DFT results

According to ωB97M-V//ωB97X-D3(BJ), gaseous NiI (name: nickel monoiodide) (remark: a ground state's spin is unsure) has a nickel 4s content of the orbital containing the added electron in the relaxed negative ion of 64 %, an iodine 5p content of the orbital containing the added electron in the relaxed negative ion of 16 %, a residual weight of the relaxed anion's extra-electron orbital after projecting out the occupied free-atom shells of 15 % and an RMS orbital radius of the additional electron in the relaxed negative ion of 2.3 Å.